Compound  Space group  System  Theory  Remark  Result
B2 YAu  -  r2SCAN structure  r2SCAN + SOC  -  product of bulk resistivity and electron mean free path, ρ₀λ, for constant mean free path 13.3 ×10⁻¹⁶ Ω m²
L10 PtHg  -  r2SCAN structure  HSE  -  (ρ₀λ)_a, constant mean free path 15.5 ×10⁻¹⁶ Ω m²; ρ₀λ product along c (constant mean free path approximation) 8.62 ×10⁻¹⁶ Ω m²; ratio λ/⟨σ⟩ of mean free path to direction-averaged conductivity (constant λ) 12.2 ×10⁻¹⁶ Ω m²
BiPd$_2$O$_4$  P$\bar{1}$  r2SCAN structure, axes a < b < c  r²SCAN  it has a gap, or nearly one, in some functional, so may be no metal  ratio λ/⟨σ⟩ of mean free path to direction-averaged conductivity (constant λ) 66.8 ×10⁻¹⁶ Ω m²
Al2CuMg  Cmcm  -  r²SCAN  not checked against measurements  (ρ₀λ)_a, constant mean free path 11.3 ×10⁻¹⁶ Ω m²; resistivity–mean free path product for transport along b, constant-λ approximation 16.1 ×10⁻¹⁶ Ω m²; ρ₀λ product along c (constant mean free path approximation) 10.3 ×10⁻¹⁶ Ω m²; (ρ₀λ)_avg, average over transport directions, constant mean free path 12.1 ×10⁻¹⁶ Ω m²